Computed values

Formula, Space group, Case, Method, Electronic DOS in a window of about ±0.4 eV centered on the Fermi energy [states/eV per atom]
Ca2La3Sn3, P63/mcm, "neutral La vacancy, 32-atom cell", optPBE-vdW, 0.505
Ta3Nb5N8, P-6m2, -, GGA-PBEsol, 0.202